Simulation summary

According to HSE06, the complex formed by a hydrogen interstitial defect and an oxygen vacancy in alpha-quartz silica (charge 0, spin 1/2, about C1 symmetry, nucleus: H with 1 Si at 1.45 Å, part of the defect, 2.79 Å from the atom with the most spin) (remark: this charge is never the stable one) has an isotropic component of the ¹H hyperfine tensor of 1.11 MHz, an axial component b of the ¹H hyperfine tensor (with A∥ = a + 2b) of 1.52 MHz and a spin density integrated over the atom's Voronoi cell of 0.001 electrons.